| Compound | Space group | Case | experiment | Method | Result |
|---|---|---|---|---|---|
| MgV2O5 | No. 63 | u: 8.9, double counting: following, bands: pbesol, kelvin: 600 | - | PBEsol+DMFT at 600 K with U = 8.9 eV, paramagnetic | paramagnet's gap by DMFT 1.11 eV; paramagnet's largest lasting local moment along one axis by DMFT 1.02 μB; largest instantaneous local moment along one axis by DMFT 1.58 μB |
| CeRu4Sb12 | Im-3 | - | optical gap = 0.05 eV (filled skutterudite, optical) | r²SCAN+DMFT at 600 K with a fixed double counting and no 4f levels on trivalent Ce, paramagnetic | paramagnet's gap by DMFT 0.0 eV; instantaneous local moment by DMFT 1.378 μB; mass enhancement by DMFT 1.04 |
| Co3Al2Sn2 | No. 71 | - | - | PBEsol+DMFT at 600 K with a fixed double counting, paramagnetic | paramagnet's gap by DMFT 0.0 eV; mass enhancement by DMFT 1.56; electronic heat capacity coefficient γ by DMFT, per formula unit 19.9 mJ/(mol K²); instantaneous local moment by DMFT 1.351 μB; lasting local moment by DMFT 0.28 μB |
| TlCrTe2 | No. 164 | - | - | r²SCAN+DMFT at 600 K with a fixed double counting, paramagnetic | paramagnet's gap by DMFT 0.0 eV; largest instantaneous local moment along one axis by DMFT 3.60 μB; paramagnet's largest lasting local moment along one axis by DMFT 3.40 μB |